DFT results

hexagonal Ti$_5$Si$_3$ (space group No. 193), substitutional Si on the Ti sublattice paired with a single Ti vacancy by DFT-PBEsol (remark: the same calculation in r2SCAN missed its lab check on diffusion in compounds) -> effective defect formation energy in the stoichiometric compound at 300 °C 6.08 eV